Calculated properties

We ran DFT-PBEsol on stannite Ag2CdGeSe4 [I-42m] and found that its density is 5.79 g/cm3, its energy relative to the most stable decomposition products is 8 meV atom⁻¹ and its density of states at the Fermi level is 0.01 per eV per atom. We ran r2SCAN+rVV10 on Al₈Sb₃As₅ [P4̄2m] and found that its density is 3.96 g/cm3, its energy relative to the most stable decomposition products is 33 meV atom⁻¹ and its cohesive energy per atom is 3.79 eV atom⁻¹. We ran r2SCAN+rVV10 on Ga₃Au₃Zr₂Cs [P6̄m2] (spin polarisation off) and found that its density is 9.00 g/cm3, its cohesive energy per atom is 4.21 eV atom⁻¹ and its density of states at the Fermi level is 0.583 per eV per atom. When Al₇InMn₃SrTe₁₆ [P1] is calculated with DFT-HSE06, the density is 4.57 g/cm3 and the energy relative to the most stable decomposition products is 61 meV atom⁻¹. We ran DFT-r2SCAN on FeMn₃Sb₄ [P3̄m1] and found that its density is 6.97 g/cm3, its energy relative to the most stable decomposition products is 41 meV atom⁻¹, its cohesive energy per atom is 3.20 eV atom⁻¹ and its density of states at the Fermi level is 0.67 per eV per atom. When Zr3Ge [I-4] is calculated with DFT-r2SCAN, the density is 6.79 g/cm3, the energy relative to the most stable decomposition products is 25 meV atom⁻¹, the cohesive energy per atom is 5.82 eV atom⁻¹ and the density of states at the Fermi level is 1.07 per eV per atom. When Zn3SbTe2 [Cmc21] is calculated with r2SCAN+rVV10, the density is 5.70 g/cm3, the energy relative to the most stable decomposition products is 93 meV atom⁻¹, the cohesive energy per atom is 2.42 eV atom⁻¹ and the density of states at the Fermi level is 0.31 per eV per atom. We ran DFT-r2SCAN on HfZrC2 [I41/amd] and found that its density is 9.54 g/cm3, its energy relative to the most stable decomposition products is 4 meV atom⁻¹, its cohesive energy per atom is 7.86 eV atom⁻¹ and its density of states at the Fermi level is 0.12 per eV per atom. When Sr7AuTa32O88 [C2] is calculated with DFT-r2SCAN, the density is 7.92 g/cm3, the energy relative to the most stable decomposition products is 10 meV atom⁻¹ and the cohesive energy per atom is 7.22 eV atom⁻¹. We ran DFT-PBEsol on Pb₂Mo₂Ta₂TiHf [Cmmm] and found that its density is 12.32 g/cm3, its energy relative to the most stable decomposition products is 88 meV atom⁻¹ and its density of states at the Fermi level is 0.85 per eV per atom. When Hf₂CaN₂ [R3̄m] is calculated with DFT-r2SCAN, the density is 9.25 g/cm3, the energy relative to the most stable decomposition products is 44 meV atom⁻¹, the cohesive energy per atom is 6.37 eV atom⁻¹ and the density of states at the Fermi level is 0.28 per eV per atom. When Re₂Ta₅Se₂ [I4/mmm] is calculated with rev-vdW-DF2, the density is 14.70 g/cm3, the energy relative to the most stable decomposition products is 112 meV atom⁻¹ and the density of states at the Fermi level is 0.75 per eV per atom. We ran r2SCAN+rVV10 on Ta₂PbS₄ [R32] and found that its density is 7.93 g/cm3, its energy relative to the most stable decomposition products is 59 meV atom⁻¹, its cohesive energy per atom is 5.67 eV atom⁻¹ and its density of states at the Fermi level is 0.50 per eV per atom. When Be₂ZnN₂ [R3̄m] is calculated with DFT-r2SCAN, the density is 4.17 g/cm3, the energy relative to the most stable decomposition products is 112 meV atom⁻¹ and the cohesive energy per atom is 4.44 eV atom⁻¹. When K2TiCl4 [Pbam] is calculated with r2SCAN+U, the density is 2.30 g/cm3 and the energy relative to the most stable decomposition products is 7 meV atom⁻¹. We ran DFT-r2SCAN on AuCo₈Li₇C₃₂O₃₂ [R3m] and found that its density is 1.95 g/cm3 and its cohesive energy per atom is 5.63 eV atom⁻¹. When Ru₂ScHo₂Si₃ [C2/m] is calculated with DFT-r2SCAN, the density is 7.56 g/cm3, the energy relative to the most stable decomposition products is 20 meV atom⁻¹ and the density of states at the Fermi level is 0.37 per eV per atom. We ran DFT-r2SCAN on B₂AsP [P3m1] and found that its density is 4.18 g/cm3, its energy relative to the most stable decomposition products is 49 meV atom⁻¹ and its cohesive energy per atom is 4.90 eV atom⁻¹. When AlSc₃Mn₂O₈ [P2₁3] is calculated with r2SCAN+U, the density is 4.07 g/cm3 and the energy relative to the most stable decomposition products is 68 meV atom⁻¹. When NbRuO₄ [I4₁md] is calculated with DFT-r2SCAN, the density is 6.39 g/cm3, the energy relative to the most stable decomposition products is 17 meV atom⁻¹, the cohesive energy per atom is 6.11 eV atom⁻¹ and the density of states at the Fermi level is 0.11 per eV per atom. When Ti₂KCO₂ [P6₃/mmc] is calculated with DFT-r2SCAN, the density is 4.30 g/cm3, the energy relative to the most stable decomposition products is 47 meV atom⁻¹, the cohesive energy per atom is 6.03 eV atom⁻¹ and the density of states at the Fermi level is 0.22 per eV per atom. When CuGeSiO₅ [Pnma] is calculated with r2SCAN+U+rVV10, the density is 4.24 g/cm3 and the energy relative to the most stable decomposition products is 75 meV atom⁻¹. We ran DFT-r2SCAN on Pt₃Ca₂O₈ [R3̄m] and found that its density is 7.67 g/cm3, its energy relative to the most stable decomposition products is -19 meV atom⁻¹ and its cohesive energy per atom is 4.92 eV atom⁻¹. As measured, GaAsO4 (hexagonal, P3121) has a density of 4.2 g/cm³. When GaAsO4 [C2221] is calculated with DFT-r2SCAN, the density is 3.90 g/cm3, the energy relative to the most stable decomposition products is 13 meV atom⁻¹ and the cohesive energy per atom is 4.48 eV atom⁻¹.